First-principles data

We ran r2SCAN+rVV10 on rev-vdW-DF2 geometries on an ordered monolayer of the sulfonic acid C10H5F17O3S (R-SO3H → RSO3* + ½ H2, R = 1H,1H,2H,2H-perfluorodecyl) on adsorbate-free Cu(111) surface (3.04 molecules per nm², 1 per cell) (remark: not checked against measurements) and found that its monolayer formation energy per molecule from the uncoated substrate and the vapor (negative values favorable) is -2.10 eV and its work function of the bare surface is 4.94 eV.